DFT results

| Crystal | Space group | Case | Theory | Maximum local spin moment [μ_B] |
|---|---|---|---|---|
| ordered Mg0.25Cd0.75Po | I-42m | indium on the magnesium site, 1 out of 4 | hybrid DFT (HSE06) | 0.054 |
| CuMnBr6 | C2/m | - | hybrid DFT (HSE06) | 3.616 |